{"compound": "Sn₃Y₅", "space_group": "P6₃/mcm", "system": "As on the Sn site, site fraction 1/12", "method": "DFT (LDA)", "remark": "doubtful: it includes the strain energy of another functional's geometry", "substitutional energy [eV]": -0.9}